DFT results

Calculations on the band of the wag of SiH2 bonded to two Ge (one mode per cell) at the reacting site after the step SiH2(g) → SiH2* (at the two atoms of one dimer (bare Ge and bare Ge)) on clean Si(001)-(2×1) surface (supercell cross-section 2.4 nm²) with GGA-PBEsol (remark: the product may have lower forms) yield a harmonic frequency ω of 540 1/cm.
Calculations on N on O's site in amorphous Ga-Zn oxide (Ga:Zn = 1:1) (at an O site originally bonded to Ga at 1.83 Å, Ga at 1.84 Å, Zn at 1.98 Å) with r2SCAN meta-GGA (remark: a learned potential made the glass; not checked against measurements, and a related check on crystals missed; one site in one model) yield a (1+/1-) transition level above the valence band of 0.16 eV.